Simulation summary

- the (-101) twin boundary in monoclinic ZrO2: r²SCAN (remark: not checked against measurements) ideal work of separation 2.30 J/m²
- Σ21 (4-21)[11-2] symmetric tilt grain boundary in rock-salt TiC: RPBE (remark: not checked against measurements) ideal work of separation 2.71 J/m²
- the Σ19 (331)[1-10] symmetric tilt grain boundary in bcc Ta: PBEsol (remark: not checked against measurements; may depend on the cell's size) ideal work of separation 4.33 J/m²
- Σ17 (410)[001] symmetric tilt grain boundary in rutile TiO2: PBEsol (remark: not checked against measurements; may depend on the cell's size) ideal work of separation 0.76 J/m²
- Mo/Mo via interface, bcc (110) on both sides, with 7.1 B atoms/nm² at the interface, lower layer first, close-packed rows parallel: r²SCAN (remark: this method missed its lab check; an idealized interface) work of separation at the weakest cut 5.52 J/m²
- Os2Al3-type Ru2Al3(110) with 8 F/nm² at its interface with another Os2Al3-type Ru2Al3(110), lower layer first, close-packed rows parallel: r²SCAN (remark: this method missed its lab check; an idealized interface; a lower structure may exist) work of separation at the weakest cut 2.51 J/m²
- Σ19 (32-50) twin boundary in WC-type MoP: r²SCAN (remark: not checked against measurements) ideal work of separation 3.69 J/m²
- Σ19 [1-10] symmetric tilt grain boundary with (116) boundary planes in NiAl (CsCl structure): r²SCAN (remark: not checked against measurements) ideal work of separation 3.84 J/m²
- Σ15 (5-12)[11-2] symmetric tilt grain boundary in fcc Au: r²SCAN (remark: not checked against measurements) ideal work of separation 1.74 J/m²
- C54 TiSi2(001) / 7.7 F atoms per nm² / bcc Mo(110) junction, order: bottom to top, matched surface cells: 4:11, maximum strain: 2%, rotation of close-packed rows from the preceding crystal's: 13°, axis convention: a < b < c: PBEsol (remark: the same calculation in r2SCAN missed its lab check; an idealized interface; the parted faces rebuild; a lower structure may exist) work of separation at the weakest cut 1.70 J/m²
- Σ13(431)[-111] symmetric tilt GB in fcc Rh: r²SCAN (remark: not checked against measurements; the work of separation may be too high) ideal work of separation 3.79 J/m²
- the Σ79 (11 1 6)[11-2] symmetric tilt grain boundary in bcc W: PBEsol (remark: not checked against measurements) ideal work of separation 5.13 J/m²
- (1 1 -2 12)[1-100] symmetric tilt grain boundary in hcp Ru: PBEsol (remark: not checked against measurements) ideal work of separation 4.64 J/m²
- Σ41 (540)[001] symmetric tilt grain boundary in fcc Cu: PBEsol (remark: not checked against measurements; a lower structure may exist; may depend on the cell's size) ideal work of separation 3.40 J/m²
- the C40 TaSi2(0001) / 6.7 O atoms per nm² / C40 TaSi2(0001) junction, listed from the bottom up, close-packed rows parallel: RPBE (remark: the same calculation in r2SCAN missed its lab check; an idealized interface; the parted faces rebuild; a lower structure may exist) work of separation at the weakest cut 1.41 J/m²
- (311) twin boundary of MnP-structured NiSi: RPBE (remark: not checked against measurements; the cut leaves faces that lie above the crystal's plain ones) ideal work of separation 2.61 J/m²
- (-111) twinning boundary in the β polymorph of Ga2O3: HSE06 (remark: not checked against measurements; the cut leaves faces that lie above the crystal's plain ones) ideal work of separation 1.74 J/m²
- Σ5 (110)/(7-10)[001] asymmetric tilt grain boundary in bcc Nb: r²SCAN (remark: not checked against measurements; the work of separation may be too high; may not be converged; may depend on the cell's size) ideal work of separation 3.42 J/m²
- Σ3 (552)/(112) [1-10] asymmetric tilt GB in bcc Fe: r²SCAN (remark: not checked against measurements; r2SCAN probably overstates its magnetism) ideal work of separation 4.11 J/m²
- the Σ77 (8-23)[11-2] symmetric tilt grain boundary in fcc Ir: RPBE (remark: not checked against measurements) ideal work of separation 3.80 J/m²
- Σ75 (7-51)[11-2] symmetric tilt grain boundary in rock-salt TiN: PBEsol (remark: not checked against measurements) ideal work of separation 3.29 J/m²
- (118)[1-10] symmetric tilt boundary of C11b-WSi2: r²SCAN (remark: not checked against measurements) ideal work of separation 3.17 J/m²
- FeB-type TiSi(010) with 7.7 F/nm² at its interface with another FeB-type TiSi(010), lower layer first, close-packed rows parallel: PBEsol (remark: the same calculation in r2SCAN missed its lab check; an idealized interface) work of separation at the weakest cut 1.52 J/m²
- (31-42) twin in hexagonal close-packed titanium: RPBE (remark: not checked against measurements; may depend on the cell's size; the boundary is a wide layer) ideal work of separation 3.08 J/m²